crystal & symmetry & case & theory & remark & result \\
\hline
gaseous Cu(acac)(CNMe) & - & name: (acetylacetonato)(methyl isocyanide)copper & r2SCAN-D4//ωB97X-D3(BJ) & not checked against measurements; the double hybrid and the other functionals disagree & VIE 6.99 eV; IP_ad 6.75 eV \\
an O vacancy in amorphous In-Ga oxide (In:Ga = 2:1) & - & 180-atom sample no. 4 & HSE06 (relaxed in HSE06) & a learned potential made the glass; not checked against measurements & activation energy for long-range migration out of the deepest trap site, charge +2 1.46 eV \\
Cr-doped monoclinic HfO2 (P21/c) with Cr on 18.8% of cation sites and charge-compensating vacancies on 4.69% of O sites & - & 0 GPa, Hf26Cr6O61 quasirandom supercell, single configuration & r2SCAN+rVV10 & - & monoclinic angle 98.7 deg; cell volume divided by the number of cation sites 33.63 Å³; total magnetic moment of the cell (spin only, ferromagnetic initialization) 18 μB \\
amorphous Al2O3 surface bearing 7.2 OH groups per nm² & - & reaction O-H* + MoO2Cl2 → O-MoO2Cl* + HCl at a full inhibitor layer of trichloro(propyl)silane (bound by Si(nPr)Cl3 + H* → SiC3H7Cl2* + HCl; 2.7 per nm²), 1.11 nm² supercell & rev-vdW-DF2//r2SCAN+rVV10 & not checked against measurements; from a constrained structure, not a true saddle; one patch of a glass that a learned potential made; the slab has a lower form & ΔE‡ relative to the separated reactants 0.50 eV; energy barrier with respect to the adsorbed state 1.12 eV \\
amorphous Si3N4 with 4.3 NH2 and 4.3 NH per nm² & - & (cyclopentadienyl)tris(dimethylamido)hafnium adsorbed on a full inhibitor layer of 1,2,4-triazole (bound by triazole + NH2* → C2H2N3* + NH3; 3.4 per nm²), less one molecule per cell,, 1.16 nm² cell & rev-vdW-DF2//r2SCAN+rVV10 & not checked against measurements; one patch of a glass that a learned potential made; the slab has a lower form & E_ads of the molecule (negative = bound) -1.07 eV \\
oxygen vacancy (V_O) close to the interface between amorphous ZrO2 and amorphous Al2O3 & - & with the Fermi level at the a-ZrO2 VBM and O2 molecules as reference state, 0.1 Å into a-Al2O3 from interface 1, bonds to 1 aluminum and 2 zirconium & r2SCAN meta-GGA & one site in one model; the defect moves or rebonds away from this site; a lower structure may be missing; not checked against measurements & formation energy (q = +2) -1.61 eV \\
gas-phase dissociation Mo(PhEt)2 → Mo(PhEt) + PhEt & - & PhEt: ethylbenzene & ωB97M-V//ωB97X-D3(BJ) & not checked against measurements & bond cleavage energy at 0 K 3.52 eV \\
reaction CH2* + O* → CH* + OH* on the Ru(10-11) surface & - & - & harmonic transition-state theory on optB88-vdW//rev-vdW-DF2 & the same calculation in rev-vdW-DF2 missed its lab check on barriers & log10 of the forward rate constant in site⁻¹ s⁻¹ at 200 °C and unit coverages 3.0; log10 of the forward rate constant in site⁻¹ s⁻¹ at 300 °C and unit coverages 4.8; log10 of the forward rate constant in site⁻¹ s⁻¹ at 400 °C and unit coverages 6.0; log10(k_rev/s⁻¹) at 300 °C, per site at unit coverages 2.2 \\
(110) face of silicon in which every outermost atom carries one hydrogen atom & - & reaction PH2(tBu) → PH(tBu)* + H* (opening one of the surface's Si-Si bonds; PH2(tBu) = (tert-butyl)phosphine), A = 1.25 nm², P = 10 Pa & transition-state theory on rev-vdW-DF2//r2SCAN+rVV10 & this method missed its lab check on sticking probabilities; the product can fall back, so it assumes a further step that takes 1 s & log10 of the net rate per site in s⁻¹ at 150 °C, ignoring competing reactions -15.3; log10 of the net rate per site in s⁻¹ at 250 °C, ignoring competing reactions -14.5; log10 of the net rate per site in s⁻¹ at 350 °C, ignoring competing reactions -14.3; log10 of the net rate per site in s⁻¹ at 450 °C, ignoring competing reactions -14.0 \\
amorphous In-Ga-O with In:Ga = 3:1 & - & O atom (neighbours Ga at 1.84 Å (which has 4 O), In at 2.10 Å (6 O), In at 2.17 Å (6 O); 2.51 Å from the defect) at an O vacancy (charge 0; the missing O was bonded to 1 In and 2 Ga; nearest metals Ga at 1.5 Å, In at 1.9 Å, Ga at 2.4 Å, Ga at 2.7 Å and Ga at 3.5 Å), broadened by 1 eV, energy scale aligned to the experimental peak of ZnO & r2SCAN with half a core hole & such values missed their lab check; a learned potential made the glass & O K-edge absorption onset at a cross section of 0.25 Mb 531.04 eV; center of gravity of the O K-edge absorption from 528 to 548 eV 539.13 eV; X-ray absorption peak energy Ep (O K edge, 1st of 2 peaks) 532.6 eV; O K-edge absorption peak energy (2nd of 2 peaks) 538.8 eV \\
reaction Ti(N(CH3)2)* + H* → Ti* + HN(CH3)2* on Al-terminated γ-TiAl(110) & - & - & harmonic transition-state theory on r2SCAN+rVV10//rev-vdW-DF2 & the same calculation in rev-vdW-DF2 missed its lab check on barriers; the energy of spin polarization is rev-vdW-DF2's; the saddle is only one stage's, and another may be higher; DFT didn't follow the whole path; the slab's lower magnetic state isn't used & log10 of the forward rate constant in site⁻¹ s⁻¹ at 200 °C and unit coverages -4.1; log10 of the forward rate constant in site⁻¹ s⁻¹ at 300 °C and unit coverages -1.1; log10 of the forward rate constant in site⁻¹ s⁻¹ at 400 °C and unit coverages 1.1; log10(k_rev/s⁻¹) at 300 °C, per site at unit coverages 9.3 \\
Ag_Co defect 3.8 Å beneath the Si-terminated (111) surface of CoSi2 & - & - & rev-vdW-DF2 & - & height of Ag relative to the top atomic plane of the clean surface -3.66 Å; Ag displacement from the ideal lattice site 0.12 Å; shortest Ag–Si distance 2.51 Å; QTAIM charge of Ag -0.88 e; maximum host-atom displacement Δr_max 0.39 Å \\
dehydrated surface of amorphous SiO2 bearing strained, exposed Si centers and 1.4 free OH groups per square nanometer & - & reaction [C4H9S]* + Hf(NMe2)4 → NMe2* + [C4H9S]Hf(NMe2)3 (Hf(NMe2)4 = tetrakis(dimethylamido)hafnium) at a full inhibitor layer of butanethiol (bound by BuSH → C4H9S* + H*; 0.7 per nm²), A = 1.45 nm², P = 10 Pa & transition-state theory on optB88-vdW//r2SCAN+rVV10 & not checked against measurements; an unconfirmed saddle; one patch of a glass that a learned potential made; the separated products may be too high; the slab has a lower form; with estimated vibrations & log10 of the net rate per site in s⁻¹ at 150 °C, ignoring competing reactions -6.0; log10 of the net rate per site in s⁻¹ at 250 °C, ignoring competing reactions -3.1; log10 of the net rate per site in s⁻¹ at 350 °C, ignoring competing reactions -3.7 \\
the gas-phase dissociation GeMe3Et → GeMe2Et + CH3 & - & - & r2SCAN-D4//ωB97X-D3(BJ) & not checked against measurements & bond cleavage energy at 0 K 3.16 eV \\
TiF4/SiH2Cl2 thermal ALD process for TiSi2 on Si-terminated TiSi2(111) (C54 phase) & - & doses: 10 Pa for 2 s then 100 Pa for 10 s, with 5 s purges & a mean-field microkinetic model on optB88-vdW//rev-vdW-DF2 (worse than guessing on published processes) & this model missed its lab check; some by-products' volatility is assumed; saturation is unsure, as dense layers rebuild the surface; a dose's limit may be the assumed depth at some temperatures & lowest deposition temperature within the ALD window, scanned from 50 to 400 °C 150 °C; maximum ALD window temperature in a 50–400 °C scan 400 °C \\
InGaZnO4 (IGZO) & P2/m, No. 10 & Cr_Ga, ordered cations, ground-state configuration in each charge state & DD-r2SCAN & the supercell may bias an open shell's anisotropy; not checked against measurements & dΔE_f/dε for (001) in-plane biaxial strain (positive in tension), q = +2, εF = 0 at the VBM 102 meV/%; dE_f/dε (uniaxial stress ∥ [100], tensile ε > 0, q = +2, EF = E_VBM) 1 meV/% \\
aqueous cleavage of the Si-O bond of Si(SiH3)3-OH (a cluster model of silicon) by HF2⁻ & - & 3 additional explicit H₂O, etchant at 1 mol L⁻¹, associative reaction path & ωB97M-V/C-PCM//B3LYP-D4 & this method missed its lab check & largest free energy barrier at 25 °C measured from the reactants or any preceding minimum 53.7 kJ mol⁻¹; lg(k/s⁻¹) per bond from Eyring theory at 25 °C and c(etchant) = 1 mol/L 3.4 \\
non-crystalline In–Ga–Zn oxide with [In]:[Ga]:[Zn] = 1:2:1 & - & Ga atom (neighbours O at 1.80, 1.86 and 1.88 Å; H at 1.61 Å; nearest metal In at 3.02 Å; 1.61 Å from the defect) at an O vacancy holding one H (charge 0; as H on metal; the missing O was bonded to 1 In and 2 Ga; nearest metals Ga at 1.9 Å, In at 2.6 Å, Ga at 2.7 Å, In at 3.0 Å and In at 3.6 Å) & HSE06 on r2SCAN geometries & a learned potential made the glass; this form is never the stable one in HSE06 & s contribution to the local spin moment in the PAW sphere 0.012 electrons; p-projected spin density integrated over the atomic PAW sphere 0.015 electrons; on-site d spin population (PAW sphere) 0.002 electrons \\
amorphous Ga2O3 (a-Ga2O3) & - & O atom (bonded to 3 Ga; 3.75 Å from the defect) at an O vacancy (charge +2; the missing O was bonded to 3 Ga; nearest metals Ga at 1.9 Å, Ga at 2.1 Å, Ga at 2.3 Å, Ga at 3.0 Å and Ga at 3.1 Å) & r2SCAN meta-GGA & not checked against measurements; a learned potential made the glass; includes a lasting rearrangement of the glass; without the cell's charged background, about 0.2 eV higher per unit of positive charge; with the core hole its sign may differ & initial-state O 1s core-level shift (CLS) from the mean O binding energy in the defect-free film -0.88 eV; O 1s binding energy shift in the initial-state approximation, relative to the same atom without the defect -0.22 eV \\
the gas-phase dissociation FeI2⁻ → FeI⁻ + I & - & - & ωB97M-V//ωB97X-D3(BJ) & not checked against measurements & 0 K dissociation energy 4.02 eV \\
amorphous HfO2 surface bearing 6.7 OH groups per nm² & - & reaction O-H* + HfCp2Me2 → O-Hf(C5H5)Me2* + CpH (HfCp2Me2 = bis(cyclopentadienyl)dimethylhafnium) at a full inhibitor layer of aniline (bound by aniline + OH* → C6H6N* + H2O; 4.2 per nm²), less one molecule per cell,, 1.19 nm² supercell & r2SCAN+rVV10 & a surface atom is drawn up, over an unknown barrier; an unconfirmed saddle; one patch of a glass that a learned potential made & Bader net atomic charge of the reacting O at the saddle point -1.27 e; Bader net atomic charge of the reacting H at the saddle point 0.42 e; Bader net atomic charge of the reacting Hf at the saddle point 2.29 e; Bader net atomic charge of the reacting C at the saddle point -0.20 e \\
aqueous cleavage of the Si-O bond of Si(OH)2-O in the ring Si(OH)2O(SiH2O)4 (a cluster model of SiO2) by H3PO4 & - & 3 additional explicit H₂O, etchant at 1 mol L⁻¹, associative reaction path & ωB97M-V/SMD//B3LYP-D4 & this method missed its lab check & electronic energy of the reactant complex relative to the isolated reactants -60.4 kJ mol⁻¹; electronic energy of the Si–O bond-forming first transition state with respect to the separated reactants -24.9 kJ mol⁻¹; ΔE_elec of the first intermediate (adduct) vs. separated reactants -30.7 kJ mol⁻¹; relative electronic energy of TS2 (H transfer, separated reactants as zero) -8.1 kJ mol⁻¹; relative electronic energy of the second intermediate (adduct, separated reactants set to zero) -18.7 kJ mol⁻¹; electronic energy of TS3 (Si-O bond cleavage) relative to the separated reactants -17.0 kJ mol⁻¹ \\
amorphous In-Zn-O with In:Zn = 1:5 & - & O atom (bonded to 1 In and 3 Zn; 2.85 Å from the defect) at an O vacancy (charge 0; the missing O was bonded to 4 Zn; nearest metals Zn at 1.5 Å, Zn at 1.8 Å, Zn at 2.0 Å, Zn at 2.4 Å and Zn at 3.2 Å) & HSE06 on r2SCAN geometries & such values missed their lab check; a learned potential made the glass & C_Q(¹⁷O) 2.57 MHz \\
AlN(10-10) surface terminated by one OH per top-layer Al and one H per top-layer N & - & reaction O-H* + SiMe3(NMe2) → O-SiMe3* + HNMe2 (first ligand exchange), 0.93 nm² surface cell & ωB97M-V//r2SCAN+rVV10 & not checked against measurements & E_ads of the unreacted molecule (negative = bound) -0.76 eV; energy change on going from the separated reactants to the separated products -0.96 eV; energy change from separated reactants to products still adsorbed on the surface -1.28 eV; desorption energy of the volatile product 0.32 eV \\